compound & space group & theory & calculated energy gap [eV] \\
\hline
ZnIn$_{2}$Se$_{2}$S$_{2}$ & C2 & optB86b-vdW & 1.1 \\